Simulation summary

beta-zirconium monosilicide, Si-site Co, 1/12 substitution by r2SCAN meta-GGA → average DOS within approximately ±0.4 eV of the Fermi level 0.445 states/eV per atom
CoPdSi4 (R-3m), neutral Pd vacancy, 24-atom cell by HSE06 hybrid DFT → average DOS within approximately ±0.4 eV of the Fermi level 0.192 states/eV per atom
Pd5InGe (P4/mmm, tetragonal) by DFT-LDA → average DOS within approximately ±0.4 eV of the Fermi level 0.426 states/eV per atom
Fe6Ga2B (P31m, trigonal), Ga-site Ge, 1/6 substitution by r2SCAN meta-GGA → average DOS within approximately ±0.4 eV of the Fermi level 0.493 states/eV per atom, spin polarization around the Fermi energy -59.31 %, total spin magnetic moment of the cell 44.45 μB, largest local spin magnetic moment μ_spin 2.724 μB
W2Ru3Co3 (P-6m2, hexagonal), neutral Co vacancy, cell size N_atoms = 24 by r2SCAN meta-GGA → average DOS within approximately ±0.4 eV of the Fermi level 0.891 states/eV per atom
ordered Hf0.25Zr0.25Ti0.5Te2 (C2/m, monoclinic) by HSE06+D3(BJ) (remark: doubtful) → average DOS within approximately ±0.4 eV of the Fermi level 0.227 states/eV per atom
Zr4NbCN4 (R-3m, rhombohedral) by r²SCAN+SOC → average DOS within approximately ±0.4 eV of the Fermi level 0.314 states/eV per atom
CaRhCoP2 (I-4m2, tetragonal), neutral Rh-on-Co antisite, cell size N_atoms = 25 by HSE06 hybrid DFT → average DOS within approximately ±0.4 eV of the Fermi level 0.307 states/eV per atom, spin polarization around the Fermi energy 19.18 %, total spin magnetic moment of the cell 6.035 μB, largest local spin magnetic moment μ_spin 1.543 μB